{"compound": "N on O's site near the interface of amorphous SiO2 on amorphous InGaZnO4", "system": "1.3 Å into the amorphous InGaZnO4 from interface 1", "method": "HSE06 hybrid DFT", "remark": "one site in one model; shallow levels aren't counted; includes a wider rearrangement of the stack; a more oxidized form may be more stable", "stable charge state at the VBM of amorphous InGaZnO4 [e]": 5, "defect charge state with the Fermi level at the conduction band edge of amorphous InGaZnO4 [e]": -1}
{"compound": "oxygen-vacancy–selenium complex near the interface of an amorphous Al2O3 film on amorphous InGaZnO4", "system": "within non-crystalline InGaZnO4, 0.2 Å from interface no. 1", "method": "HSE06 hybrid DFT", "remark": "one site in one model; shallow levels aren't counted; the passivant doesn't stay bonded at the defect; includes a wider rearrangement of the stack; a more oxidized form may be more stable; its depth differs with its charge", "stable charge state at the VBM of amorphous InGaZnO4 [e]": 6, "defect charge state with the Fermi level at the conduction band edge of amorphous InGaZnO4 [e]": 0.00}
{"compound": "an O vacancy with added H near the interface of amorphous HfO2 on amorphous InGaZnO4", "system": "6.3 Å into the amorphous InGaZnO4 from interface 1", "method": "TASK", "remark": "one site in one model; shallow levels aren't counted; the passivant doesn't stay bonded at the defect; includes a wider rearrangement of the stack; its depth differs with its charge", "stable charge state at the VBM of amorphous InGaZnO4 [e]": 3, "defect charge state with the Fermi level at the conduction band edge of amorphous InGaZnO4 [e]": 1}